First-principles data

* P6/mmm AlB2(10-12) on Pm-3m BaSnO3(100): r2SCAN+rVV10 (remark: this method failed a lab check: work of separation) work of separation (WoS) 2.19 J/m²
* ZrSe2 monolayer/Sc(0001): r2SCAN+rVV10 (remark: the sheet didn't stay whole) ideal work of separation (unrelaxed) 2.27 J/m², vertical separation d_z at the interface 2.19 Å, contact work function 3.75 eV, shift of the vacuum level caused by the 2D overlayer 1.33 eV
* film of KMgF3(100) (Pm-3m) on NdSF(001) (P4/nmm): r2SCAN+rVV10 work of separation (WoS) 0.606 J/m², shortest nearest-neighbour distance across the interface 2.70 Å, interfacial dipole 0.586 eV
* vertical HfS2/ZrSe2 heterostructure of monolayers: r2SCAN+rVV10 with HSE06 band edges (remark: this method failed a lab check: barrier for holes) ΔE_v (ZrSe2 relative to HfS2) 0.873 eV
* film of Ti5Si4(001) (P4_12_12) on CaO(100) (Fm-3m): r2SCAN+rVV10 shortest nearest-neighbour distance across the interface 1.99 Å, interfacial dipole 2.10 eV
* V2NiBe2Si [Cmcm]: r2SCAN atomic volume 10.7 Å³ per atom
* film of CoAl2O4(110) (Fd-3m) on InP(110) (F-43m): r2SCAN+rVV10 work of separation (WoS) 1.17 J/m², shortest nearest-neighbour distance across the interface 2.15 Å, interfacial dipole 0.0401 eV
* hexagonal Zr6CuSn2 [P-62m, No. 189], partner: Cu(111), face: (0 0 1): r2SCAN adhesion work on the Cu(111) surface (r2SCAN meta-GGA) 2.58 J/m²
* film of TiN(100) (Fm-3m) on HfSiO4(110) (I4_1/amd): r2SCAN+rVV10 shortest nearest-neighbour distance across the interface 2.15 Å, interfacial dipole -1.07 eV
* CsY4Ni3C9 [Pmn21], partner: Mg(0001): r2SCAN+rVV10 r2SCAN+rVV10 work of adhesion W_ad with Mg(0001) 0.43 J/m², ratio of work of adhesion to work of cohesion for the interface with Mg(0001) (DFT, r2SCAN+rVV10) 0.30, r2SCAN+rVV10 interfacial energy with Mg(0001) 0.57 J/m²
* Fm-3m Na2S(111) on Fm-3m Be2C(111), fit 2: r2SCAN+rVV10 work of separation (WoS) 0.338 J/m², shortest nearest-neighbour distance across the interface 2.39 Å, interfacial dipole -1.41 eV
* orthorhombic Ti8Pt5Be11 [Pmm2, No. 25]: r2SCAN ρ 8.05 g/cm^3, energy of cohesion 5.08 eV/atom, density of states at the Fermi energy 0.544 per eV per atom
* Ag(111) on HfSiO4(100) (zircon structure): r2SCAN+rVV10 with HSE06 band edges φ_Bn 2.48 eV
* film of SrF2(111) (Fm-3m) on BaCO3(100) (Pnma): r2SCAN+rVV10 work of separation (WoS) 0.477 J/m², shortest nearest-neighbour distance across the interface 2.55 Å, interfacial dipole 0.438 eV
* GaAs1−xSbx (x = 0.625)–In0.125Al0.75Ga0.125As heterointerface, pseudomorphic on InP(001): HSE06 + spin-orbit coupling ΔE_c (In0.125Al0.75Ga0.125As relative to GaAs0.375Sb0.625) 0.207 eV, ΔE_v (GaAs0.375Sb0.625 relative to In0.125Al0.75Ga0.125As) 0.805 eV, theoretical band gap E_g of GaAs0.375Sb0.625 0.648 eV, theoretical band gap E_g of In0.125Al0.75Ga0.125As 1.66 eV
* Fm-3m LiBr(100) on I41/a CaMoO4(101), fit 3: r2SCAN+rVV10 with HSE06 band edges ΔE_v (LiBr relative to CaMoO4) 0.589 eV, ΔE_c (LiBr relative to CaMoO4) 1.90 eV